Calculated properties

compound, symmetry, case, functional, remark, formation energy [eV]
ScGa2AlN4, P-42m, "neutral Al-on-Ga antisite, 32-atom cell, from the pure elements", vdW-DF-cx, doubtful: it includes the strain energy of another functional's geometry, -1.80
ordered Sn0.5Si0.5O2, P-421m, "neutral missing Sn atom, 24-atom cell, from the pure elements", PBEsol+D3(BJ), doubtful: it includes the strain energy of another functional's geometry, 10.88
Sn4Cu3Au4Pd, C2/m, "neutral Sn-on-Cu antisite defect (site 1 of 3), 36-atom cell, from the pure elements", MACE-MPA-0 (machine-learned potential), -, 0.50
ordered Sc0.8In0.2N, I4/m, "neutral missing Sc atom, 30-atom cell, from the pure elements", BLYP, doubtful: it includes the strain energy of another functional's geometry, 8.62
t-zirconium(IV) oxide, -, "neutral missing Zr atom, 24-atom cell, Zr-rich", GGA-PBEsol, -, 16.53
ordered PtGe0.25Si0.75, Pmc21, "neutral missing Si atom (site 2 of 3), 32-atom cell, from the pure elements", LAK, doubtful: it includes the strain energy of another functional's geometry, -0.01
InPS4, I-4, "neutral native S interstitial, 30-atom cell, from the pure elements", GGA-PBE, -, 1.01
PtSn2S3Se3, Cm, "neutral Se-on-S antisite defect (site 2 of 3), 36-atom cell, from the pure elements", SevenNet-l3i5 (machine-learned potential), doubtful: it includes the strain energy of another functional's geometry, 0.06
TiZrHfN3, Imm2, "neutral missing N atom (site 3 of 3), 30-atom cell, from the pure elements", PET-OMAD-S (machine-learned potential), -, 3.14
MgKP, P4/nmm, "neutral missing K atom, 24-atom cell, from the pure elements", GGA-PBEsol, -, 1.98
GaIn2P3, P3m1, "neutral In-on-Ga antisite defect, 24-atom cell, from the pure elements", PBE+D3(BJ), doubtful: it includes the strain energy of another functional's geometry, 0.35
GaAlNP, Pmm2, "neutral Ga-on-P antisite, 32-atom cell, from the pure elements", DFT-LDA, doubtful: it includes the strain energy of another functional's geometry, 2.29